At the PBEsol ΔSCF on r2SCAN+rVV10 geometries level, a surface Hf atom (bonded to 4 O and 2 F, and to F of the adsorbate; 0.9 Å below the adsorbate-free surface's top heavy atom) beside reacted HF (split into F (on Hf) and H (on O)) on fluorinated monoclinic HfO2(001), with 7.6 bridging F per nm² (coverage 0.95 per nm²) (remark: its lab check passed, but had no case like this; one of several forms of this termination; the surface is metastable, as it has a lower form; its calibration, in a metal, may not carry over; other products may be lower; less sure for a transition metal in a compound) shows a Hf 4f7/2 binding energy (referenced to the vacuum level of the adsorbate-free surface, calibrated to one measured line) of 22.62 eV.